Computed values

Formula	Symmetry	System	Theory	Remark	Result
wurtzite AlN alloyed with Ca and Ti at 16.7% and 16.7% of the cation sites, respectively	-	(0001) film, -1% biaxial strain, one Al32Ca8Ti8N48 SQS	GGA-PBEsol	the same calculation in r2SCAN+rVV10 missed its lab check	ε∞ perpendicular to c 5.65; optical dielectric constant along the c-axis 5.89
CuAu-I ordered InGaAs2	P-4m2, No. 115	vacancy–hydrogen defect pair (V_Ga–H_i), In and Ga in alternate (001) planes (the real alloy is mostly random), charge -2, atom: As with 1 Ga at 2.42 Å and 2 In at 2.60 Å, 2.3 Å from the defect	PBEsol ΔSCF on r2SCAN geometries	such values missed their lab check; one k-point can split like atoms by about 0.3 eV	EB(As 3d) − EB(As 3d, perfect crystal) -0.90 eV
the gas-phase oxidative addition Ir(CH2CHCH2)(CO)3 + H2O → IrH(CH2CHCH2)(OH)(CO)3	-	-	PW6B95-D3(BJ)//ωB97X-D3(BJ)	the same calculation in ωB97M-V missed its lab check on transition metals' reaction enthalpies	enthalpy change of the reaction at 298 K 99.5 kJ mol⁻¹
zinc-blende SiGe	-	sulfur replacing silicon, chemically ordered alloy, total spin moment of 1 μ_B in the +1 charge state and 0 μ_B in the 0 charge state	HSE06	from an extrapolated curve; such barriers missed their lab check, and real ones can be far lower	classical thermal barrier for electron capture from the 1D configuration-coordinate model, starting charge state +1 1.01 eV
single Ru adatom on Ru(0001) with the in-plane lattice expanded by 3% in both directions	-	-	r2SCAN+rVV10	this method missed its lab check on metal adatoms	E_ads (vs. isolated atom, negative = bound) -5.581 eV
MgIn	P4/mmm, No. 123	(101) single crystal, transport along [010], fully diffuse surface scattering (p = 0)	r2SCAN + a Boltzmann size-effect model	not checked against measurements; its bulk resistivity comes from a calculation that missed its lab check	resistivity of a 5 nm wide square wire at 295 K 14.2 μΩ·cm; resistivity of a 10 nm wide square wire at 295 K 9.55 μΩ·cm; resistivity of a 20 nm wide square wire at 295 K 7.23 μΩ·cm
fivefold site of GaF3(01-12)	-	reaction Ga(CH3)2* + F* → Ga vacancy + GaF(CH3)2(g) at a top Ga atom (originally bonded to 5 F), 2.01 nm² surface cell	r2SCAN+rVV10	not checked against measurements; a state may be metastable	desorption energy of the etching product 2.85 eV
amorphous Al2O3 with 7.2 OH per 100 Å² of surface	-	reaction [C5H7O2]* + Ru(tmm)(CO)3 → [C5H7O2]Ru(tmm)(CO)2* + CO (Ru(tmm)(CO)3 = tricarbonyl(trimethylenemethane)ruthenium) at a full inhibitor layer of acetylacetone (enol) (bound by Hacac + OH* → C5H7O2* + H2O; 3.6 per nm²), 1.11 nm² supercell	HSE06-D3(BJ)//r2SCAN+rVV10	not checked against measurements; an unconfirmed saddle; one patch of a glass that a learned potential made; the slab has a lower form	apparent barrier (transition state vs. separated reactants) 1.33 eV; ΔE‡ (from the adsorbed state) 1.91 eV
the reaction Mo(CO)2(NO)* → Mo(CO)(NO)* + CO* on Mo(111)	-	-	optB88-vdW//rev-vdW-DF2	this method puts whole depositions too far uphill	reaction energy at infinite separation of the adsorbed species -0.11 eV
Mn–Te pair (neutral atoms, isolated)	-	spin treatment: unrestricted, state: lowest found	scalar-relativistic r2SCAN	spin-contaminated, so the true ground state's may differ	2M_S at R = 0.35 Å 1
TiN(100) (clean surface)	-	reaction RuCp2 → C10H9Ru* + H* (by C-H scission, with the H going to the surface's N; RuCp2 = bis(cyclopentadienyl)ruthenium) at a full inhibitor layer of acetylacetone (enol) (bound by Hacac → C5H7O2* + ½ H2; 3.4 per nm²), less one molecule per cell,, 1.78 nm² supercell, gas pressure 10 Pa	transition-state theory on rev-vdW-DF2//r2SCAN+rVV10	not checked against measurements; the product can fall back, so it assumes a further step that takes 1 s; with estimated vibrations	log10 of the net rate per site in s⁻¹ at 150 °C, ignoring competing reactions -31.3; log10 of the net rate per site in s⁻¹ at 250 °C, ignoring competing reactions -27.7; log10 of the net rate per site in s⁻¹ at 350 °C, ignoring competing reactions -25.2
monoclinic hafnia	P2_1/c, No. 14	strontium replacing hafnium, total magnetization (μB): 2 for q = +2, 1 for q = +1, metastable minimum for q = +1	HSE06	the host itself traps this carrier about as well	ε(2+/+) − Ev 0.47 eV; Ec − ε(2+/+) 5.25 eV
wurtzite gallium(III) nitride	-	migration of the Al_Ga–V_Ga pair, path: the lowest for long-range travel within one plane, charge -3	GGA-PBEsol	not checked against measurements	migration barrier 2.04 eV
O_i in an m-HfO2(010) stack with W(110) electrodes on both sides	-	interface 1, 1.7 Å from the electrode's surface plane, 9.4×10¹³ /cm²	LAK	one site in one model	Bader electrons gained by the electrode from the defect -1.02; Bader charge on O -1.36 e
dissociative attachment process e + WH2Cl4 → Cl + WH2Cl3⁻ in the gas phase	-	-	r2SCAN-D4//ωB97X-D3(BJ)	not checked against measurements	0 K thermochemical limit for the reaction 0.76 eV
a-InGaZnO4 obtained at a quenching rate of 3 K ps⁻¹	-	Zn atom (bonded to 5 O; to 4 O without the defect; 2.47 Å from the defect) at interstitial H (charge -1; as a hydroxyl; nearest metals Ga at 2.4 Å, Ga at 2.4 Å, Zn at 2.5 Å, In at 3.1 Å and In at 3.2 Å)	r²SCAN	such values missed their lab check; a learned potential made the glass; metals trap two of the electrons, and in HSE06 such forms are almost never as stable as charge +1; includes a lasting rearrangement of the glass	C_Q (e²qQ/h) of ⁶⁷Zn 15.4 MHz; ηQ 0.25
gas-phase dissociative attachment (e + VO(OH)2 → OH⁻ + VO(OH))	-	-	r2SCAN-D4//ωB97X-D3(BJ)	not checked against measurements	0 K thermochemical limit for the reaction 3.49 eV
OH⁺ + FeO + 2e⁻ fragmentation channel of gas-phase FeO(OH) under electron impact	-	-	PBE0-D3(BJ)//ωB97X-D3(BJ)	not checked against measurements; a ground state's spin is unsure	0 K thermochemical limit for the reaction 16.71 eV
clean (110) surface of tungsten in comparison with amorphous SiO2 bearing 4.1 OH per square nanometer	-	initial uptake of (cyclopentadienyl)tris(dimethylamido)hafnium after the inhibitor iodoethane (100 Pa; a full layer wherever it stays), under 10 Pa of precursor	transition-state theory on optB88-vdW//r2SCAN+rVV10 (no better than guessing on published processes)	r2SCAN+rVV10 missed its lab check on sticking probabilities; first steps on ideal surfaces, not a film's selectivity; one patch of a glass that a learned potential made; the slab has a lower form; this approach missed its lab check on selectivity; uptake on W(110) is rough	log10 of the uptake selectivity for W(110) over SiO2 (ratio of rates) at 150 °C -8.9; log10 of the uptake selectivity for W(110) over SiO2 (ratio of rates) at 250 °C -9.3; log10 of the uptake selectivity for W(110) over SiO2 (ratio of rates) at 350 °C -9.6
diamond-cubic Ge	Fd-3m	Sn on Ge's site, neutral, 1e20 defects/cm³	HSE06 (partly with r2SCAN force constants) + T-matrix and Boltzmann transport	the same calculation in r2SCAN missed its lab check	lattice thermal conductivity κL at 200 K 79.7 W/mK; lattice thermal conductivity κL at 400 K 40.4 W/mK; lattice thermal conductivity κL at 600 K 27.0 W/mK
gaseous NiCl2(NMe3)	-	name: dichloro(trimethylamine)nickel	ωB97M-V//ωB97X-D3(BJ)	not checked against measurements	AIE (cation is a loosely bound fragment complex) 8.81 eV; vertical electron affinity 1.74 eV; electron affinity E(optimized neutral) − E(optimized anion) 1.95 eV; anion vertical detachment energy 2.09 eV
(10-12)[1-210] symmetrical tilt boundary in hexagonal close-packed hafnium	-	-	r2SCAN + Landauer transport	this method missed its lab check	specific resistance 1.04 fΩ m²; 1 − T̄ (T̄ = mean electron transmission probability) 36.4 %; Landauer conductance divided by cross-sectional area 0.3500 ×10¹⁵ S/m²
Al(N(CH3)2)F* decomposition to AlF* and N(CH3)2* on the Al termination of RuAl(100)	-	-	r2SCAN+rVV10//rev-vdW-DF2	this method puts whole depositions too far uphill	reaction energy at infinite separation of the adsorbed species 1.01 eV
MgO	Fm-3m	Ga on Mg's site, charge -1, atom: Mg with 6 O at 1.95 to 2.12 Å, 4.3 Å from the defect	r²SCAN	-	net Bader charge on Mg in the ground state 1.66 e; defect-induced change in the Bader charge on magnesium -0.01 e